When the point defect Ga_W in α-tungsten(VI) oxide (P4/nmm) (substitution level 1/8) is calculated with LDA (remark: doubtful: it includes the strain energy of another functional's geometry), the substitutional energy is 8.21 eV.

When Pb substituting for Ti in NiAs-type TiSe (P63/mmc) (1 in 18) is calculated with r²SCAN+rVV10, the substitutional energy is 3.87 eV.

When the point defect La_Sr in monoclinic ZnSrF₅ (C2/c) (substitution level 1/4) is calculated with PBEsol, the substitutional energy is -4.86 eV.

We ran PBEsol on Si substituting for C in Nb2C (P-3m1) (1 in 9) and found that its substitutional energy is 3.00 eV.

We ran LDA on the point defect Cl_Te in a sheet of zirconium monotelluride (substitution level 1/18) (remark: doubtful: it includes the strain energy of another functional's geometry) and found that its substitutional energy is -0.12 eV.

We ran r2SCAN on the point defect Ga_Sb in rhombohedral Sb₂Se₂Te (R-3m) (substitution level 1/26) (remark: doubtful: it includes the strain energy of another functional's geometry) and found that its substitutional energy is -0.61 eV.

We ran r²SCAN+rVV10 on the point defect Pb_Sn in tetragonal SnGe₂As₄ (P-42m) (substitution level 1/4) and found that its substitutional energy is 0.57 eV.

When the point defect Ga_Si (6-fold site) in orthorhombic Ni₄ZrSc₂Si₄ (Immm) (substitution level 1/16) is calculated with PBEsol, the substitutional energy is 1.07 eV.